substitutional Al at the Ti site in an amorphous HfO2 stack between TiN(111) electrodes with 5.2 extra O/nm², topmost electrode plane facing the oxide at interface 1, 3 N + 3 O ligands, Ns = 8.6×10¹³ cm⁻²
functional: PBEsol
remark: one site in one model
Bader charge of the Al atom: 2.51 e

surface site with coordination number 5 on α-AlF3(01-12), top Al atom (originally bonded to 5 F) carrying 3 I (the surface has 3 F fewer), A = 1.92 nm² per surface cell
functional: r²SCAN+rVV10
remark: a state may be metastable
Bader charge of the Al atom: 2.38 e
total Bader charge of the ligands: -2.10 e
outward displacement of the Al atom: 2.32 Å
length of the Al atom's shortest bond to the surface: 1.79 Å
number of the Al atom's remaining bonds to the surface: 2

a-Al2O3 surface, no adsorbates, top Al atom (originally bonded to 3 O) carrying 1 acac (the surface has 1 H on its O atoms), A = 1.11 nm² per surface cell
functional: r²SCAN+rVV10
remark: one patch of a glass that a learned potential made
Bader charge of the Al atom: 2.59 e
total Bader charge of the ligands: -0.87 e
outward displacement of the Al atom: 0.40 Å
length of the Al atom's shortest bond to the surface: 1.71 Å
number of the Al atom's remaining bonds to the surface: 3